First-principles data

Li2ClBr (P3m1), (11-20) face, 12.0 Å thick layer
functional: PET-MAD-S 1.6 (machine-learned potential)
surface energy: 0.21 J/m²

RuNi (P4/mmm), (1 1 0) face, 9.0 Å thick layer
functional: r²SCAN
remark: doubtful: it includes the strain energy of another functional's geometry
surface energy: 2.83 J/m²

Hg2Rb (Imma), (1 0 0) face, 10.6 Å thick layer
functional: MACE-MPA-0 (machine-learned potential)
surface energy: 0.18 J/m²

Si2CGe (P-4m2), (100) surface, 12.2 Å film
functional: PBE+D3(BJ)
remark: doubtful: it includes the strain energy of another functional's geometry
surface energy: 0.81 J/m²

hcp Cd (P6_3/mmc), (0001) face, 13.2 Å thick layer
functional: PBEsol+D3(BJ)
remark: doubtful: it includes the strain energy of another functional's geometry
surface energy: 0.70 J/m²
experiment: Cd (phase not stated): mean surface energy = 0.675 J/m² (563 to 573 K)

SnSiO4 (C222_1), (1 1 0) face, 5.1 Å thick layer
functional: r²SCAN
surface energy: 0.46 J/m²

reidite (ZrSiO4) (I4_1/a), (0 0 1) face, 10.6 Å thick layer
functional: rigid-ion Morse (force field)
surface energy: 1.73 J/m²

WIrO5 (Amm2), (0 1 0) face, 5.9 Å thick layer
functional: PBE
remark: doubtful: it includes the strain energy of another functional's geometry
surface energy: 0.85 J/m²

monoclinic NaOH, (0 1 0) face, 5.1 Å thick layer
functional: SevenNet-0 (machine-learned potential)
remark: doubtful
surface energy: 0.46 J/m²

chalcopyrite GaCuSe2, (1 1 0) face, 5.9 Å thick layer
functional: MS2
remark: doubtful: it includes the strain energy of another functional's geometry
surface energy: 0.33 J/m²

wurtzite MgTe (P6_3mc), (10-10) face, 4.0 Å thick layer
functional: LDA
surface energy: 0.35 J/m²

SnRh (P2_13), (0 0 1) face, 10.3 Å thick layer
functional: PET-OMat-S (machine-learned potential)
surface energy: 0.94 J/m²

CuBiOTe (P4/nmm), (100) surface, 6.1 Å film
functional: PBE
surface energy: 0.35 J/m²

Ru2Sb2TeS (P2_1), (0 0 1) face, 6.0 Å thick layer
functional: PBE
surface energy: 1.37 J/m²

quartz (SiO2) (P3_121), (0001) face, 10.9 Å thick layer
functional: r²SCAN+rVV10
remark: doubtful: it includes the strain energy of another functional's geometry
surface energy: 2.66 J/m²
experiment: SiO2 (quartz, P3121): mean surface energy = 0.78 J/m² (powder)

hcp Lu, (0001) face, 10.7 Å thick layer
functional: PBEsol
surface energy: 1.28 J/m²

Zn2SSe (P3m1), (11-20) face, 5.8 Å thick layer
functional: MACE-MPA-0 (machine-learned potential)
surface energy: 0.35 J/m²

WNbGe2Si2 (Amm2), (0 1 0) face, 9.4 Å thick layer
functional: MACE-MPA-0 (machine-learned potential)
surface energy: 1.53 J/m²

fluorite-type LaH2, (1 1 0) face, 7.9 Å thick layer
functional: MACE-MPA-0 (machine-learned potential)
surface energy: 0.84 J/m²

Al3Ir (P6_3/mmc), (11-20) face, 6.4 Å thick layer
functional: PBE
surface energy: 1.28 J/m²

B1 KCl, (0 0 1) face, 9.4 Å thick layer
functional: WC
remark: doubtful: it includes the strain energy of another functional's geometry
surface energy: 0.11 J/m²
experiment: surface energy = 0.11 J/m² ((001) face, extrapolated to 0 K, cleavage or contact angle)

GeSiO4 (P21/c), (001) surface, 4.7 Å film
functional: PET-OMAD-S (machine-learned potential)
surface energy: 1.04 J/m²

Bi2GaIn (P4_2/nmc), (0 0 1) face, 19.7 Å thick layer
functional: PBE
surface energy: 0.17 J/m²

Al4In (I4/mmm), (1 1 0) face, 6.3 Å thick layer
functional: PBE
surface energy: 0.65 J/m²

Cd2SSe (P6_3mc), (10-10) face, 11.0 Å thick layer
functional: PBEsol
surface energy: 0.42 J/m²

SrCu2Sb2 (P4/nmm), (100) surface, 9.0 Å film
functional: r²SCAN
surface energy: 0.66 J/m²

Ga6WTi (C2/m), (0 1 0) face, 7.6 Å thick layer
functional: PBE
surface energy: 1.29 J/m²

L10 PtPd, (1 0 1) face, 11.4 Å thick layer
functional: EAM (force field)
surface energy: 1.90 J/m²

TiHfN (Pmn2_1), (1 0 0) face, 4.7 Å thick layer
functional: PBEsol
surface energy: 2.65 J/m²

rutile MgF2 (P4_2/mnm), (1 0 0) face, 11.7 Å thick layer
functional: SevenNet-0 (machine-learned potential)
surface energy: 0.67 J/m²

Al3ZnC3 (R3m), (11-20) face, 5.1 Å thick layer
functional: PET-OMAD-S (machine-learned potential)
surface energy: 1.78 J/m²

Mg2ZnO3 (P-3m1), (11-20) surface, 4.5 Å film
functional: r²SCAN
surface energy: 2.32 J/m²